Calculated properties

1. interstitial H near the interface of amorphous La2O3 on amorphous SiO2, 3.5 Å into the amorphous SiO2 from interface 2, bonded to 1 O at charge +1, bonded to 1 Si at charge -1: hybrid DFT (HSE06) (remark: one site in one model; shallow levels aren't counted; includes a wider rearrangement of the stack; its depth differs with its charge) stable charge with the Fermi level at the VBM of amorphous La2O3 1 e, stable charge with the Fermi level at the CBM of amorphous La2O3 -1 e